{"formula": "Br-covered Si(001)-2×1", "case": "neutral Al atom on Si's site, 2.36 nm² cell", "xc": "r2SCAN+rVV10", "mean Al–host bond length with Al in the top atomic layer [Å]": 2.51, "average aluminum–host bond length (aluminum in the second atomic layer) [Å]": 2.45, "mean Al–host bond length in the third atomic layer (between the dimer rows) [Å]": 2.44, "mean aluminum–host bond length in the third atomic layer under a dimer row [Å]": 2.43, "mean Al–host bond distance at a fourth-layer site between the dimer rows [Å]": 2.44, "mean bond length of Al to its host neighbors in the fourth layer below a dimer row [Å]": 2.41}
{"formula": "ordered Hf0.5Zr0.5O2", "sg": "Pc, monoclinic", "case": "Ga substitutional on Hf adjacent to the O vacancy, polar orthorhombic phase, Hf and Zr in alternate (001) planes, charge +2, spin 1/2, on the O site with 2 Hf and 1 Zr at a mean 2.11 Å, about C1 symmetry, nucleus: Zr with 7 O at 2.02 to 2.32 Å, 2.32 Å from the atom with the most spin", "xc": "DD-PBE0 on HSE06 geometries", "remark": "the isotropic part lacks core polarization", "b(⁹¹Zr) (axial hf coupling, A∥ = a + 2b) [MHz]": 0.42}
{"formula": "amorphous In-Ga-Zn oxide (In:Ga:Zn = 4:1:1)", "case": "Zn atom (bonded to 4 O; 3.86 Å from the defect) at an O vacancy holding two H (charge 0; as two H on metals; the missing O was bonded to 3 In and 1 Zn; nearest metals In at 2.2 Å, Zn at 2.2 Å, In at 2.3 Å, In at 2.5 Å and Ga at 3.2 Å)", "xc": "LAK on r2SCAN geometries", "remark": "such values missed their lab check; a learned potential made the glass", "⁶⁷Zn C_Q [MHz]": -27.0}
{"formula": "monoclinic HfO2", "case": "Cd substitutional on Hf, charge 0, atom: O with 1 O at 1.49 Å and 3 Hf at 2.21 to 2.27 Å, 4.5 Å from the defect", "xc": "r2SCAN ΔSCF", "remark": "such values missed their lab check", "initial-state contribution to the O 1s core-level shift relative to the same site in the perfect crystal [eV]": 3.03}